First-principles data

| crystal | space group | case | method | remark | result |
|---|---|---|---|---|---|
| orthorhombic Li2O (lithia) | Pnma, no. 62 | iron incorporated on the lithium sublattice (3-fold site), 1 out of 16 | r²SCAN | - | net spin moment of the cell 3 μB; largest spin moment on one atom 2.789 μB |
| double perovskite Ca2OsInO6 | - | gallium incorporated on the indium sublattice, 1 out of 4 | r²SCAN | not the ground state | net spin moment of the cell 12 μB; largest spin moment on one atom 1.612 μB |
| VSnSe4 | - | sulfur incorporated on the selenium sublattice (next to 2 Sn and 1 V) in a sheet, 4.17% S doping | HSE06 | - | net spin moment of the cell 6.044 μB |
| rhombohedral Ba3NiO4 | R-3c, no. 167 | phosphorus incorporated on the oxygen sublattice (next to 6 Ba), 1 out of 16 | r²SCAN | - | net spin moment of the cell 9 μB; largest spin moment on one atom 1.464 μB |
| akimotoite (magnesium metasilicate) | R-3, no. 148 | bromine incorporated on the oxygen sublattice, 2.38% Br doping | PBEsol | doubtful: the cell isn't fully relaxed | net spin moment of the cell 1 μB; largest spin moment on one atom 0.174 μB |
| SrCo2Zn3 | P6/mmm | neutral Co vacancy, 36-atom cell | r2SCAN+rVV10 | doubtful: the moment doesn't fit the electron count, so bands are partly filled on this k-mesh | net spin moment of the cell 2.198 μB; largest spin moment on one atom 1.720 μB |
| tetragonal Cu3SbSe4 | I-42m, no. 121 | manganese incorporated on the copper sublattice (site 2 of 2), 1 out of 12 | HSE06 | - | net spin moment of the cell 4.986 μB; largest spin moment on one atom 4.468 μB |
| In3Ga3AlSb7 | Cm | neutral H interstitial, 42-atom cell | HSE06 | doubtful | net spin moment of the cell 0.500 μB; largest spin moment on one atom 0.033 μB |
| ilmenite nickel titanium oxide | R-3, no. 148 | iridium incorporated on the titanium sublattice, 1 out of 8 | LDA+U | not the ground state | net spin moment of the cell 15 μB; largest spin moment on one atom 1.659 μB |
| orthorhombic Ag2BiInS4 | Pmn2_1, no. 31 | tin incorporated on the indium sublattice, 1 out of 4 | r²SCAN | - | net spin moment of the cell 0.979 μB; largest spin moment on one atom 0.129 μB |
| cubic Ir7Co | Fm-3m, no. 225 | rhodium incorporated on the cobalt sublattice, 1 out of 4 | mTASK | doubtful | net spin moment of the cell 10.8 μB |
| trigonal Al3B3P4As2 | P3m1, no. 156 | neutral boron vacancy defect (next to 4 P), 48-atom host supercell | HLE16 | doubtful: the moment doesn't fit the electron count, so bands are partly filled on this k-mesh | net spin moment of the cell 1.447 μB; largest spin moment on one atom 0.217 μB |
| orthorhombic Cs2PdH2 | Pnnm, no. 58 | neutral hydrogen vacancy defect, 30-atom host supercell | PBEsol | - | net spin moment of the cell 1 μB |
| ilmenite-type zinc metagermanate | - | silver incorporated on the germanium sublattice, 1 out of 8 | HSE06 | - | net spin moment of the cell 1 μB; largest spin moment on one atom 0.308 μB |
| orthorhombic Ta3Nb2Fe | Cmmm, no. 65 | neutral tantalum on the niobium site, 24-atom host supercell | r²SCAN | doubtful | net spin moment of the cell 2.257 μB |
| monoclinic CaPb2SnTe4 | P2/m, no. 10 | neutral tin on the tellurium site (next to 1 Ca, 3 Pb and 2 Sn), 32-atom host supercell | r²SCAN | doubtful: the moment doesn't fit the electron count, so bands are partly filled on this k-mesh | net spin moment of the cell 1.337 μB; largest spin moment on one atom 0.273 μB |
| nickel(II) orthosilicate spinel | - | carbon incorporated on the oxygen sublattice, 3.12% C doping | r²SCAN | - | net spin moment of the cell 30 μB; largest spin moment on one atom 1.685 μB |
| Sr2AlNbO6 | Fm-3m | Pd substituting for Nb, 1 in 4 | AM05 | doubtful: the moment doesn't fit the electron count, so bands are partly filled on this k-mesh | net spin moment of the cell 0.594 μB; largest spin moment on one atom 0.114 μB |
| Zr3Ti2S10 | P-1 | Br substituting for S (site 2 of 5), 1 in 20 | r2SCAN+D3(BJ) | doubtful: the moment doesn't fit the electron count, so bands are partly filled on this k-mesh | net spin moment of the cell 0.651 μB; largest spin moment on one atom 0.166 μB |
| orthorhombic Sc2TaNbO8 | Immm, no. 71 | nitrogen incorporated on the oxygen sublattice (next to 2 Sc and 1 Ta), 4.17% N doping | r²SCAN | - | net spin moment of the cell 1 μB; largest spin moment on one atom 0.544 μB |
| trigonal WMo3S6Te2 | P3m1, no. 156 | iron incorporated on the molybdenum sublattice (site 1 of 3), 1 out of 9 | rVV10 | - | net spin moment of the cell 2 μB; largest spin moment on one atom 1.284 μB |
| cubic Mn2CoAl | F-43m, no. 216 | tungsten incorporated on the manganese sublattice (next to 4 Co and 4 Mn), 1 out of 16 | AK13 | doubtful | net spin moment of the cell 63 μB; largest spin moment on one atom 3.808 μB |
| tetragonal dizinc titanate | - | silver incorporated on the zinc sublattice (6-fold site), 1 out of 8 | BEEF-vdW | doubtful | net spin moment of the cell 0.252 μB; largest spin moment on one atom 0.104 μB |
| triclinic Rb3GaF6 | P-1, no. 2 | cadmium incorporated on the gallium sublattice, 1 out of 4 | PBEsol | - | net spin moment of the cell 1 μB; largest spin moment on one atom 0.200 μB |